HISS predicts that an interfacial Si dangling bond (O₂Si back-bonds) at the Si(110)/SiO₂ interface (1.4 Å into the amorphous SiO2 from interface 1, total charge 0, reaction: Si-F + H2O → Si-OH + HF) (remark: one path at one site in one model; a route with other bond changes is lower; not checked against measurements) has a transition-state energy relative to the isolated neutral passivated site and gas-phase H₂O of 1.68 eV.